Simulation summary

[HSE06] Au4Pb (No. 87) (remark: doubtful: it relaxed to a cell whose proportions differ from the given one's by over 8%): lowest optical phonon frequency at Γ (imaginary shown as negative) = 37.16 1/cm